Computed values

MnFe₃Co(110) surface [Imm2], 4.0 Å thick
functional: r2SCAN
remark: doubtful
WF: 4.86 eV

HfPdNiAl(10-10) surface [P6₃mc], 10.8 Å thick
functional: r2SCAN+rVV10
WF: 3.94 eV

HfIrGe [P63mc], (10-10) surface, 11.0 Å film
functional: HSE06
remark: doubtful: the cells may differ in a second way, such as a distortion that only some of them made, so their differences needn't come from the stated change
WF: 4.80 eV

FeNb₂S₆, P at the S position (P_S) (site 1 of 3) in a sheet, 1-in-18 replacement
functional: PBEsol
WF: 5.72 eV

LaPtInGa2 [P4/nmm], (100) surface, 8.8 Å film
functional: OFR2
WF: 3.95 eV

Ag₇Cu₃(110) surface [P4/mmm], 6.0 Å thick
functional: PBEsol
WF: 4.55 eV

MnSnS₄ [P2/m], free-standing 2D crystal, 3-layer-thick film
functional: r2SCAN+rVV10
WF: 6.23 eV

MgPtCuIn(110) surface [F-43m], 9.0 Å thick
functional: HSE06
remark: doubtful
WF: 4.08 eV